Simulation summary

Crystal & Space group & Theory & Formation energy [eV/atom] \\
\hline
CsAlSiS4 & C2 & r²SCAN+rVV10 & -1.2 \\